Calculated properties

Ru migration by the vacancy mechanism in ZrSi2 [Cmcm] (on Zr's site, paired with a vacancy of Zr, axes c < a < b, rich limits set by the pure elements or spontaneous vacancies, ignoring other compounds) was studied in DFT (r2SCAN) (remark: this method missed its lab check; diffusion in real samples may be far faster), where its Zr-rich activation energy for diffusion via equilibrium vacancies equals 6.67 eV and its Si-rich activation energy for diffusion via equilibrium vacancies equals 5.09 eV.
Within DFT (r2SCAN), an In atom (bonded to 6 O; 3.77 Å from the defect) at an O vacancy holding one H (charge +1; as H on metal; the missing O was bonded to 1 In and 3 Ga; nearest metals Ga at 1.9 Å, Ga at 1.9 Å, Ga at 2.4 Å, In at 2.7 Å and Ga at 3.2 Å) in amorphous In-Ga oxide (In:Ga = 1:2) (remark: such values missed their lab check, which had only other elements; a learned potential made the glass) is found to have a C_Q (e²qQ/h) of ¹¹⁵In of -108 MHz and a quadrupolar asymmetry of 0.78.